First-principles data

When one Se atom on free-standing graphene with a six-carbon vacancy (one hexagon) functionalized with 6 H atoms, one per rim carbon is calculated with transition-state theory on RPBE-D3(0) on r2SCAN+rVV10 geometries (remark: not checked against measurements; the atom probably desorbs more easily than it passes; rough, by a factor of ten or more; no tunnelling), the log10 of the jump frequency in s⁻¹ from the landing site over the through-membrane barrier at 25 °C is -4.9 and the log10 of the jump frequency in s⁻¹ from the landing site over the through-membrane barrier at 400 °C is 4.7.